Simulation summary

trigonal Au2CsNpSb2 in #164 by r2SCAN+rVV10 → ΔH_f -0.67 eV atom⁻¹
monoclinic MgO3S in #14 by r2SCAN shifted to the HSE06 gap → direct optical absorption onset E_onset at 1 μm⁻¹ 6.49 eV, computed optical absorption onset relative to E_g 0.04 eV, direct optical absorption onset E_onset at 10 μm⁻¹ 6.82 eV, direct optical absorption coefficient α at λ = 589 nm 0.00 per μm, photovoltaic efficiency limit of a 0.5 μm film from direct optical transitions 0.0 %
tetragonal Ir9ScTi2 in #123 by r2SCAN → optical reflectivity R at 450 nm 64 %, optical reflectivity R at 550 nm 59 %, optical reflectivity R at 633 nm 54 %, optical reflectivity R at 650 nm 52 %
hexagonal MoNb3S6 in #182 by r2SCAN → average Bader charge of Nb 1.53 e, average Bader charge of Mo 1.28 e, average Bader charge of S -0.98 e
triclinic C8H5Cl2NO2S4 in #2 by r2SCAN+rVV10 → m_e* (10° from [1−1−1]) 4.3 m₀, m_e* (13° from [1−11]) 9.3 m₀
monoclinic F24Fe2MnPb8 in #14 by r2SCAN+U → ⟨V_Bader⟩(Pb) 20.6 Å^3, ⟨V_Bader⟩(Mn) 9.6 Å^3, ⟨V_Bader⟩(Fe) 7.3 Å^3, ⟨V_Bader⟩(F) 13.6 Å^3
monoclinic Cl6K2NaNp in #14 by r2SCAN+rVV10 → magnetization M 0.40 μB per atom
PbTcO4I in C2/m by r2SCAN+rVV10 → average volume per atom 22.5 Å³/atom
tetragonal Cd2CuInS4 in #121 by r2SCAN with spin–orbit coupling → valence-band spin-orbit splitting Δ_SO 0.055 eV, VB spin splitting 0.00 meV, spin-splitting coefficient α_VB 0.06 eV Å, conduction-band spin splitting 0.00 meV, spin-splitting strength α in the conduction band 0.06 eV Å
orthorhombic CuRh2Sn2 in #51 by r2SCAN → interband ε_2 at 3 eV 11, interband ε_2 at 5 eV 10
CsKSnO3 in C2/c by r2SCAN → conduction-band density-of-states effective mass 0.44 m₀, conduction band effective density of states N_c at 300 K 7.4e+18 cm^-3, energy separation between the two lowest conduction bands 2.39 eV, effective mass of a hole (m*_h) 2.8 m₀, m_dh* 9.4 m₀, valence-band effective DOS at 300 K 7.2e+20 cm^-3
tetragonal AlIr4Ta3 in #123 by r2SCAN → average Bader charge of Ta 1.34 e, average Bader charge of Ir -1.57 e, average Bader charge of Al 2.25 e
Sc4SnSe3 in I4/mmm by r2SCAN → bulk modulus K 79 GPa
tetragonal Au4Mg2YZr in #123 by r2SCAN → elastic shear modulus 28.7 GPa, modulus of elasticity in tension 79.0 GPa, Poisson's ratio ν 0.38, ρ 10.8 g cm⁻³, bulk modulus of elasticity 107 GPa, elastic anisotropy (universal index) 0.35
orthorhombic Se4TiV2 in #43 by HSE06 → computed band gap 1.19 eV
HgIn4SnS8 in R3m by r2SCAN → bare Drude plasma energy 1.84 eV, lowest unscreened intraband plasma energy over electric-field directions 1.76 eV, lowest plasmon frequency 15.83 eV, interband absorption onset energy 0.48 eV, solar absorptivity of the opaque material 77 %, visible light transmission (VLT) through a 10 nm film 70 %
rhombohedral AgNiSe2 in #166 by r2SCAN → ρλ along the worst axis 22.8 ×10⁻¹⁶ Ω m², degree of transport spin polarisation 92 %
monoclinic Si4VW in #12 by r2SCAN → second-order elastic constant C44 215 GPa, second-order elastic constant C55 194 GPa, second-order elastic constant C66 223 GPa, second-order elastic constant C15 -3.6 GPa, second-order elastic constant C25 -23.4 GPa, second-order elastic constant C35 67.0 GPa
tetragonal AlCuS4Zn2 in #121 by HSE06 → computed band gap 3.09 eV
cubic GeZr in #225 by HSE06 → computed band gap 0.00 eV; vs experiment: GeZr (Pnma): band gap 0 eV (metallic, no gap)
monoclinic C2CaO4 in #12 by r2SCAN → second-order elastic constant C46 -0.8 GPa
cubic CuSe4Ta4Te4 in #216 by r2SCAN → plasma frequency ω_p 1.76 eV, root-mean-square Fermi velocity 2.17 ×10⁵ m/s, ρ_0λ product 40.6 ×10⁻¹⁶ Ω m²
rhombohedral Fe8ScY3 in #160 by r2SCAN with spin–orbit coupling → magnetocrystalline anisotropy constant 0.030 MJ/m³, magneto-crystalline anisotropy energy E_MCA 0.0045 meV per magnetic atom, spin contribution to the magnetization 0.87 T
rhombohedral H6RhSm in #166 by r2SCAN → average Bader charge of Sm 2.04 e, average Bader charge of Rh 0.02 e, average Bader charge of H -0.34 e